Simulation summary

Q: What does DFT (r2SCAN) give for tetragonal RbReF8 (space group P4/nmm, tetragonal)?
A: The electron mass parallel to the c-axis is 4.6 m0.